Simulation summary

Crystal & Symmetry & Case & Functional & Result \\
\hline
Co$_{4}$GaBi & P$\bar{6}$m2 & - & SevenNet-0 (machine-learned potential) & lowest zone-centre optic mode frequency (negative when imaginary) -80.73 cm^-1 \\
WNb$_{3}$ & R$\bar{3}$m & - & PET-OMAD-S (machine-learned potential) & lowest zone-centre optic mode frequency (negative when imaginary) 125.3 cm^-1 \\
WSnS$_{4}$ & P$\bar{6}$m2 & - & PBE+D3(BJ) & lowest zone-centre optic mode frequency (negative when imaginary) 32.00 cm^-1 \\
Pd2Ni2SiGe3 & Pm & - & PET-OMat-S (machine-learned potential) & lowest zone-centre optic mode frequency (negative when imaginary) 85.87 cm^-1 \\
tetradymite-type Sb$_{2}$SeTe$_{2}$ & - & +1.5% shear deformation between [11$\bar{2}$0] and [0001] & SevenNet-l3i5+D3(BJ) (machine-learned potential) & lowest zone-centre optic mode frequency (negative when imaginary) 41.39 cm^-1 \\
HfSiC2 & R3m & +1% uniaxial strain along [1-100] & DFT-PBE & lowest zone-centre optic mode frequency (negative when imaginary) 131.3 cm^-1; mean electronic dielectric constant ε$_{∞}$ 11.78; n$_{avg}$ (long-wavelength limit, mean over directions) 3.432 \\
NaTlSb2Se4 & C2/m & +2% uniaxial strain along [001] & SevenNet-0 (machine-learned potential) & lowest zone-centre optic mode frequency (negative when imaginary) 29.25 cm^-1 \\
BC8 germanium & - & - & DFT (LDA) & lowest zone-centre optic mode frequency (negative when imaginary) 81.34 cm^-1 \\
MoTi₄CN₄ & Imm2, no. 44 & - & SevenNet-0 (machine-learned potential) & lowest zone-centre optic mode frequency (negative when imaginary) 88.58 cm^-1 \\
Ti$_{2}$V$_{2}$CN & I$\bar{4}$m2 & - & PET-OMat-S (machine-learned potential) & lowest zone-centre optic mode frequency (negative when imaginary) 150.2 cm^-1 \\
HfZr$_{2}$VO$_{8}$ & Amm2 & - & MACE-MPA-0 (machine-learned potential) & lowest zone-centre optic mode frequency (negative when imaginary) -204.8 cm^-1 \\
ordered Sn$_{0.2}$Si$_{0.8}$C & P3m1 & (0001) biaxial strain, ε$_{∥}$ = +1.6%, ε$_{⊥}$ = 0 & GFN1-xTB (tight binding) & lowest zone-centre optic mode frequency (negative when imaginary) 88.22 cm^-1 \\
ordered Ta$_{0.5}$Nb$_{0.5}$C & R$\bar{3}$m & +2.25% uniaxial strain parallel to [0001] & DFT-PBEsol & lowest zone-centre optic mode frequency (negative when imaginary) 94.12 cm^-1 \\
ordered In$_{0.4}$Ga$_{0.6}$As & C2 & - & DFT-PBE & lowest zone-centre optic mode frequency (negative when imaginary) 66.72 cm^-1 \\
CuPt-ordered InP$_{0.5}$As$_{0.5}$ & R3m & -0.5% uniaxial strain parallel to [0001] & PBE+D3(BJ) & lowest zone-centre optic mode frequency (negative when imaginary) 42.43 cm^-1 \\
ordered Ga$_{0.5}$Al$_{0.5}$P & Cm & - & DFT-PBEsol & lowest zone-centre optic mode frequency (negative when imaginary) 82.29 cm^-1; mean electronic dielectric constant ε$_{∞}$ 9.427; n$_{avg}$ (long-wavelength limit, mean over directions) 3.070 \\
GeBiSbS4 & I-4m2 & - & SevenNet-0 (machine-learned potential) & lowest zone-centre optic mode frequency (negative when imaginary) -201.5 cm^-1 \\
Au$_{3}$Sb & Pmm2 & - & DFT-PBEsol & lowest zone-centre optic mode frequency (negative when imaginary) 34.86 cm^-1 \\
NaLi$_{2}$Sb & Fm$\bar{3}$m & - & DFT-PBEsol & lowest zone-centre optic mode frequency (negative when imaginary) 142.7 cm^-1 \\
Al3PAsSb & P3m1 & - & PET-MAD-S 1.6 (machine-learned potential) & lowest zone-centre optic mode frequency (negative when imaginary) 59.53 cm^-1 \\
LaPd$_{2}$Ge$_{2}$ & I4/mmm & under 6 GPa & PET-MAD-S 1.6 (machine-learned potential) & lowest zone-centre optic mode frequency (negative when imaginary) 81.75 cm^-1 \\
Ga$_{3}$AlAs$_{3}$Sb & Pmm2 & - & PET-OMAD-S (machine-learned potential) & lowest zone-centre optic mode frequency (negative when imaginary) 55.92 cm^-1 \\
Sc$_{2}$YN$_{3}$ & Immm & - & DFT (LDA) & lowest zone-centre optic mode frequency (negative when imaginary) 158.9 cm^-1 \\
Si$_{2}$CGe & I$\bar{4}$2d & biaxial ε$_{∥}$ = +2%, (001) plane & GFN1-xTB (tight binding) & lowest zone-centre optic mode frequency (negative when imaginary) 151.6 cm^-1 \\